First-principles data

r2SCAN run on PbMgO3 (space group R3c) finished: energy separation between the two highest valence bands = 0.00 eV
r2SCAN run on BiCuTeO6 (space group P2/c) finished: mass per unit volume = 6.59 g/cm3
r2SCAN run on Sc2InSb (space group I-4m2) finished: 3d-projected local density of states at the Fermi level per eV per scandium atom = 0.66, 5s-projected local density of states at the Fermi level per eV per indium atom = 0.015, 5p-projected local density of states at the Fermi level per eV per indium atom = 0.33, 5s-projected local density of states at the Fermi level per eV per antimony atom = 0.011, 5p-projected local density of states at the Fermi level per eV per antimony atom = 0.090
r2SCAN shifted to the HSE06 gap run on Tl4Pa3NbO12 (space group Im-3m) finished: photon energy hν at the 10 per micron onset of direct absorption = 4.18 eV, direct optical absorption coefficient α at λ = 589 nm = 0.00 per μm, ideal solar cell efficiency η (thickness L = 0.5 μm, direct absorption) = 0.2 %
r2SCAN run on Ba2Ni2Ga (space group C2/c) finished: average QTAIM atomic volume of Ba = 28.8 Å3, average QTAIM atomic volume of Ni = 22.6 Å3, average QTAIM atomic volume of Ga = 24.1 Å3
r2SCAN run on VAlB4 (space group Immm) finished: (ρλ)_max (worst transport axis) = 19.0 ×10⁻¹⁶ Ω m²
r2SCAN+rVV10 run on C20H22Br2N2O2 (space group P-1) finished: electron effective mass at 9° from [101] = 0.86 m₀, electron effective mass at 20° from the a axis = 3.2 m₀
r2SCAN run on La8Ge5Te (space group I-4) finished: closest La–Ge contact distance = 3.05 Å, closest La–Te contact distance = 3.24 Å
r2SCAN run on NbMo4 (space group C2/m) finished: imaginary dielectric function ε2 (interband only) at 3 eV = 22, imaginary dielectric function ε2 (interband only) at 5 eV = 20
r2SCAN+U+rVV10 run on RbYVCl6 (space group P-31c) finished: magnetization M = 0.33 Bohr magnetons per atom
r2SCAN run on SrCa2LaCu (space group P4/mmm) finished: number of electrons in occupied 5d states per La atom = 2.8, occupied La 5d band centre relative to EF = -1.12 eV, number of electrons in occupied 4f states per La atom = 0.1, occupied La 4f band centre relative to EF = -1.35 eV, number of electrons in occupied 3d states per Cu atom = 9.7, occupied Cu 3d band centre relative to EF = -3.54 eV
r2SCAN+rVV10 run on C7H6ClN5Zn (space group Cc) finished: average net Bader charge per Zn atom = 1.23 e, average net Bader charge per C atom = 0.31 e, average net Bader charge per N atom = -0.66 e, average net Bader charge per H atom = 0.10 e, average net Bader charge per Cl atom = -0.68 e